Calculated properties

HSE predicts that MgPdW2O8 in P42/mmc has a calculated band gap of 3.81 eV.

r2SCAN linear response predicts that Fe2(S2)(SO4)2·22H2O in P-1 (transition: Néel) has a Weiss constant θ from linear-response J_ij of -275 K.

r²SCAN predicts that TaSi in Cmcm has a formation energy from the elements of -0.42 eV atom⁻¹.

r²SCAN predicts that the (001) Ba3Ti2S6 surface in No. 139 has a vacuum work function of 2.83 eV.

r²SCAN predicts that SmAgUO5 in No. 160 has a formation energy from the elements of -2.84 eV atom⁻¹.

r²SCAN gives Cu2ZnO2 in No. 4 a magnetic moment per atom of 0.00 Bohr magnetons per atom.

r2SCAN+rVV10 gives ZnScInSe4 in No. 11 a V/N of 25.8 Å3/atom.

r²SCAN gives La2NbO4 in No. 119 a ρ_calc of 6.14 g/cm3, a formation energy with respect to competing phases of 108 meV/atom, a cohesive energy per atom of 6.86 eV atom⁻¹ and a DOS(E_F) of 0.09 per eV per atom.

r²SCAN predicts that Sr2Cu2IrO5 in I4/mmm has a V/N of 12.8 Å3/atom.

When B2O3 (amorphous) is measured, the density is 1.844 g/cm³ (291 to 298 K). When B2O3 (phase not stated) is measured, the cohesive energy is 6.5206 eV per atom (298 K, standard enthalpy of atomisation). r2SCAN+rVV10 gives B2O3 in No. 1 a ρ_calc of 1.69 g/cm3, a formation energy with respect to competing phases of 61 meV/atom and a cohesive energy per atom of 6.75 eV atom⁻¹.

r2SCAN+U predicts that ZnV4O9 in No. 85 has a site magnetic moment (max.) of 0.69 μ_B, a saturation magnetic polarisation J_s of 0.00 T and an E(lowest non-FM order) − E(FM) of -31 meV per magnetic atom.

r2SCAN+rVV10 predicts that As2Te3 in P63cm has a shear modulus of 12 GPa and a modulus of elasticity of 28 GPa.

r²SCAN gives the (100) WSi2B2 surface in No. 41 a vacuum work function of 5.10 eV.

r²SCAN gives Ti2MoCr in No. 12 a ρ_calc of 6.46 g/cm3, a formation energy with respect to competing phases of 29 meV/atom, a cohesive energy per atom of 4.66 eV atom⁻¹ and a DOS(E_F) of 0.79 per eV per atom.

r²SCAN gives Mn2PtAl in I4/mmm a formation energy from the elements of -0.62 eV atom⁻¹.

r²SCAN gives GdIn3O6 in No. 206 (remark: the magnetic order is undecided) a site magnetic moment (max.) of 6.85 μ_B, a saturation magnetic polarisation J_s of 0.59 T and an E(lowest non-FM order) − E(FM) of 0.0 meV per magnetic atom.

r2SCAN+rVV10 predicts that CuCdSi3As5 in No. 1 (ISPIN = 1) has a V/N of 21.6 Å3/atom.

HSE gives LiAg2F6 in No. 15 a calculated min. direct gap of 1.19 eV.

r2SCAN+rVV10 gives NaIn2Bi in No. 51 a shear modulus of 8.4 GPa and a modulus of elasticity of 23.5 GPa.

r²SCAN gives PbW2O6 in P4/mmm (no spin) a V/N of 13.2 Å3/atom.

r2SCAN+rVV10 predicts that Ba2Hg6ScCr3Os4O24 in No. 148 has a ρ_calc of 9.93 g/cm3, a formation energy with respect to competing phases of 112 meV/atom and a cohesive energy per atom of 4.75 eV atom⁻¹.

r²SCAN predicts that Mn2Ni2H in No. 64 has a site magnetic moment (max.) of 3.37 μ_B, a saturation magnetic polarisation J_s of 0.00 T, an absolute value of the spin polarization at E_F of 0.00 % and an E(lowest non-FM order) − E(FM) of -8 meV per magnetic atom.

r²SCAN predicts that BiCr2O5 in No. 19 has a ρ_calc of 6.92 g/cm3, a formation energy with respect to competing phases of 71 meV/atom and a cohesive energy per atom of 4.88 eV atom⁻¹.

r²SCAN predicts that CaIn3Ge4 in I-4m2 has a ρ_calc of 5.12 g/cm3, a formation energy with respect to competing phases of 165 meV/atom, a cohesive energy per atom of 3.16 eV atom⁻¹ and a DOS(E_F) of 0.43 per eV per atom.